1. gaseous SF4, name: sulfur tetrafluoride: B2GP-PLYP-D3(BJ)//ωB97X-D3(BJ) (remark: not checked against measurements) vertical ionization energy 12.84 eV, E(neutral) − E(anion) at the anion's equilibrium geometry 4.16 eV
2. α-cristobalite SiO2(101) with 4.9 single silanols per nm², reaction O-H* + Mo(NtBu)2(NMe2)2 → O-Mo(NtBu)2(NMe2)* + HNMe2 (first ligand exchange), 1.63 nm² cell: r²SCAN+rVV10 (remark: not checked against measurements) energy of adsorption before reaction, with negative values for bound states -1.28 eV, reaction energy from separated reactants to separated products -1.20 eV, reaction energy for the lowest-energy site found, between separated reactants and separated products -1.37 eV, energy of the adsorbed products relative to the separated reactants, before desorption -1.77 eV, E_des of the gaseous product 0.57 eV
3. Cl-terminated (1̄11) surface of monoclinic HfO₂ with 9.2 Cl atoms per nm², reaction Hf(N2H4)* + 4 Cl* → Hf vacancy + HfCl4(N2H4)(g) at a top Hf atom (originally bonded to 4 O and 3 Cl), 1.31 nm² supercell: rev-vdW-DF2//r²SCAN+rVV10 (remark: not checked against measurements; includes the strain of a crowded layer; may include a rearrangement of the surface) etch product desorption energy 1.97 eV
4. one added water molecule (whole or as two hydroxyls) in amorphous InGaZnO4 of low density (4.75 g/cm³), at a site beside a void where it rests at charge 0 as two hydroxyls, with O bonded to Ga at 1.84 Å, In at 2.45 Å, and O bonded to Zn at 1.92 Å, In at 2.25 Å: HSE06 (relaxed in HSE06) (remark: a learned potential made the glass; not checked against measurements, and a related check on crystals missed; one site in one model) dissociation energy ΔE_diss (intact molecule → two hydroxyls) -0.37 eV